{"compound": "Sn3O4", "space_group": "P4_2/mbc, No. 135", "method": "r2SCAN+rVV10", "formation energy [eV atom⁻¹]": -1.63}
{"compound": "ZrRu2O7", "space_group": "P21/c", "method": "r2SCAN+rVV10", "formation energy [eV atom⁻¹]": -1.86}
{"compound": "Ga2B", "space_group": "C2/c, No. 15", "method": "DFT-r2SCAN", "density [g/cm³]": 5.25, "energy relative to competing phases [meV atom⁻¹]": 113, "atomization energy per atom [eV atom⁻¹]": 3.84, "electronic density of states at the Fermi level N(EF) [per eV per atom]": 0.23}
{"compound": "CuZn2FeTe4", "space_group": "I-42m, No. 121", "method": "r2SCAN+rVV10", "density [g/cm³]": 5.81, "energy relative to competing phases [meV atom⁻¹]": 71, "atomization energy per atom [eV atom⁻¹]": 3.07}